Simulation summary

Formula  Case  Functional  Remark  Result
a-SiO2 (4.1 OH/nm²)  reaction O-H* + MoO2Cl2 → O-MoO2Cl* + HCl at a full inhibitor layer of butanoic acid (bound by nPrCOOH + OH* → C4H7O2* + H2O; 3.4 per nm²), surface cell area 1.45 nm², p = 10 Pa  transition-state theory on rev-vdW-DF2//r2SCAN+rVV10  not checked against measurements; an unconfirmed saddle; one patch of a glass that a learned potential made; the separated products may be too high; the slab has a lower form; with estimated vibrations  log10 of net reaction events per site per second at 250 °C, disregarding competing reactions -10.4; log10 of net reaction events per site per second at 400 °C, disregarding competing reactions -8.3; log10 of net reaction events per site per second at 550 °C, disregarding competing reactions -6.9
TiN (100), bare  reaction [C4H9S]* + Zr(NMe2)4 → NMe2* + [C4H9S]Zr(NMe2)3 (Zr(NMe2)4 = tetrakis(dimethylamido)zirconium) at a full inhibitor layer of butanethiol (bound by BuSH → C4H9S* + ½ H2; 5.6 per nm²), surface cell area 1.78 nm², p = 10 Pa  transition-state theory on rev-vdW-DF2//r2SCAN+rVV10  not checked against measurements; from a constrained structure, not a true saddle; the final products' energy is unknown; the reference layer relaxed to a lower form; with estimated vibrations  log10 of net reaction events per site per second at 150 °C, disregarding competing reactions -81.8; log10 of net reaction events per site per second at 250 °C, disregarding competing reactions -67.7; log10 of net reaction events per site per second at 350 °C, disregarding competing reactions -58.0
a-HfO2 (6.7 OH/nm²)  reaction O-[C5H13O2Si]* + Hf(OtBu)4 → O-Hf(OtBu)3* + [C5H13O2Si]OtBu* (Hf(OtBu)4 = tetrakis(tert-butoxo)hafnium) at a full inhibitor layer of trimethoxy(propyl)silane (bound by Si(nPr)(OMe)3 + H* → SiC5H13O2* + CH4O; 2.5 per nm²), surface cell area 1.19 nm², p = 10 Pa  transition-state theory on rev-vdW-DF2//r2SCAN+rVV10  not checked against measurements; a higher saddle may lie on the way; an unconfirmed saddle; crowded by its periodic images; one patch of a glass that a learned potential made; other bonds change too; the product can fall back, so it assumes a further step that takes 1 s; with estimated vibrations  log10 of net reaction events per site per second at 150 °C, disregarding competing reactions -41.8; log10 of net reaction events per site per second at 250 °C, disregarding competing reactions -37.9; log10 of net reaction events per site per second at 350 °C, disregarding competing reactions -35.2
bare (0001) face of ruthenium  reaction MoO2Cl2 → MoO2Cl* + Cl* at a full inhibitor layer of 3-hexyne (bound by hexyne → C6H9* + ½ H2; 3.2 per nm²), less one molecule per cell,, surface cell area 1.57 nm², p = 10 Pa  transition-state theory on rev-vdW-DF2//r2SCAN+rVV10  not checked against measurements; from a constrained structure, not a true saddle; the top may be a constrained point on the way into the layer; with estimated vibrations  log10 of net reaction events per site per second at 250 °C, disregarding competing reactions 1.5; log10 of net reaction events per site per second at 400 °C, disregarding competing reactions 1.2; log10 of net reaction events per site per second at 550 °C, disregarding competing reactions -0.4
hydroxylated m-ZrO2(-111) with 4.5 × 10¹⁴ bridging OH/cm²  reaction O-H* + HfCp2Me2 → O-Hf(C5H5)2Me* + CH4 (HfCp2Me2 = bis(cyclopentadienyl)dimethylhafnium), surface cell area 1.33 nm², p = 10 Pa  transition-state theory on ωB97M-V//r2SCAN+rVV10  r2SCAN+rVV10 missed its lab check on sticking probabilities; includes a rearrangement of the surface  log10 of net reaction events per site per second at 150 °C, disregarding competing reactions 4.0; log10 of net reaction events per site per second at 250 °C, disregarding competing reactions 3.2; log10 of net reaction events per site per second at 350 °C, disregarding competing reactions 2.4; log10 of net reaction events per site per second at 450 °C, disregarding competing reactions 1.8
Cu2O(100) surface bearing 5.6 bridging OH groups per nm², representing the native oxide of copper  reaction O-H* + RuO4 → O* and (RuO4·H)*, surface cell area 1.43 nm², p = 10 Pa  transition-state theory on optB88-vdW//r2SCAN+rVV10  r2SCAN+rVV10 missed its lab check on sticking probabilities; an electron probably moves on adsorption; its electronic state is in doubt; the product can fall back, so it assumes a further step that takes 1 s  log10 of net reaction events per site per second at 150 °C, disregarding competing reactions -8.6; log10 of net reaction events per site per second at 250 °C, disregarding competing reactions -7.1; log10 of net reaction events per site per second at 350 °C, disregarding competing reactions -6.2; log10 of net reaction events per site per second at 450 °C, disregarding competing reactions -6.2
bare (111) face of platinum  reaction SiMe2(NMe2)2 → C6H17N2Si* + H* (by C-H scission; SiMe2(NMe2)2 = bis(dimethylamino)dimethylsilane), surface cell area 1.07 nm², p = 10 Pa  transition-state theory on r2SCAN+rVV10  this method missed its lab check on sticking probabilities; assumes that the H is carried off; its electronic state is in doubt  log10 of net reaction events per site per second at 150 °C, disregarding competing reactions 4.3; log10 of net reaction events per site per second at 250 °C, disregarding competing reactions 4.3; log10 of net reaction events per site per second at 350 °C, disregarding competing reactions 4.2; log10 of net reaction events per site per second at 450 °C, disregarding competing reactions 4.2
bare (111) face of copper  reaction HfCp(NMe2)3 → C11H22HfN3* + H* (by C-H scission; HfCp(NMe2)3 = (cyclopentadienyl)tris(dimethylamido)hafnium) at a full inhibitor layer of butyl(dimethylamino)dimethylsilane (bound by SiMe2(nBu)(NMe2) → SiC8H20N* + ½ H2; 1.3 per nm²), less one molecule per cell,, surface cell area 1.48 nm², p = 10 Pa  transition-state theory on r2SCAN+rVV10  not checked against measurements; assumes that the H is carried off; with estimated vibrations  log10 of net reaction events per site per second at 150 °C, disregarding competing reactions 4.1; log10 of net reaction events per site per second at 250 °C, disregarding competing reactions 3.9; log10 of net reaction events per site per second at 350 °C, disregarding competing reactions 3.2
clean C54-TiSi2(001)  reaction C4H10O3P* → C4H10O2P* + O* at a full inhibitor layer of butylphosphonic acid (bound by BuPO3H2 → PC4H10O3* + H*; 3.8 per nm²), simulation cell cross-section 1.57 nm²  transition-state theory on r2SCAN+rVV10  this method missed its lab check on layers' densities and losses; a higher saddle may lie on the way; faster ways of decomposing weren't searched; the product can fall back, so it assumes a further step that takes 1 s; the products may lie far above their lowest places; the slab has a lower form  log10 of net reaction events per site per second at 150 °C, disregarding competing reactions -7.2; log10 of net reaction events per site per second at 250 °C, disregarding competing reactions -3.9; log10 of net reaction events per site per second at 350 °C, disregarding competing reactions -3.1; log10 of net reaction events per site per second at 450 °C, disregarding competing reactions -2.7
a-Al2O3 (7.2 OH/nm²)  reaction O-H* + Mo(NtBu)2(NMe2)2 → O-Mo(NtBu)2(NMe2)* + HNMe2 (Mo(NtBu)2(NMe2)2 = bis(tert-butylimido)bis(dimethylamido)molybdenum) at a full inhibitor layer of butylphosphonic acid (bound by BuPO3H2 + OH* → PC4H10O3* + H2O; 5.4 per nm²), less one molecule per cell,, surface cell area 1.11 nm², p = 10 Pa  transition-state theory on HSE06-D3(BJ)//r2SCAN+rVV10  not checked against measurements; crowded by its periodic images; from a constrained structure, not a true saddle; one patch of a glass that a learned potential made; the final products' energy is unknown; the reference layer relaxed to a lower form; the slab has a lower form; with estimated vibrations  log10 of net reaction events per site per second at 150 °C, disregarding competing reactions -101.0; log10 of net reaction events per site per second at 250 °C, disregarding competing reactions -82.8; log10 of net reaction events per site per second at 350 °C, disregarding competing reactions -70.4
bare (110) face of tungsten  reaction HfCl4 → HfCl3* + Cl* at a full inhibitor layer of butylamine (bound by BuNH2 → C4H10N* + ½ H2; 6.1 per nm²), surface cell area 1.48 nm², p = 10 Pa  transition-state theory on rev-vdW-DF2//r2SCAN+rVV10  not checked against measurements; a higher saddle may lie on the way; from a constrained structure, not a true saddle; the product can fall back, so it assumes a further step that takes 1 s; the top may be a constrained point on the way into the layer; with estimated vibrations  log10 of net reaction events per site per second at 150 °C, disregarding competing reactions -39.6; log10 of net reaction events per site per second at 250 °C, disregarding competing reactions -32.5; log10 of net reaction events per site per second at 350 °C, disregarding competing reactions -29.3
amorphous Si3N4 with 4.3 NH2 and 4.3 NH per nm²  reaction N-H* + MoO2(acac)2 → N-MoO2(acac)* + Hacac (MoO2(acac)2 = bis(acetylacetonato)dioxomolybdenum) at a full inhibitor layer of acetylacetone (enol) (bound by Hacac + NH2* → C5H7O2* + NH3; 3.4 per nm²), less one molecule per cell,, 1.16 nm² cell, gas at 10 Pa  transition-state theory on optB88-vdW//r2SCAN+rVV10  not checked against measurements; crowded by its periodic images; its edge-sharing tetrahedra may be unusually reactive; one patch of a glass that a learned potential made; the slab has a lower form; with estimated vibrations  log10 of net reaction events per site per second at 150 °C, disregarding competing reactions -12.0; log10 of net reaction events per site per second at 250 °C, disregarding competing reactions -9.9; log10 of net reaction events per site per second at 350 °C, disregarding competing reactions -8.7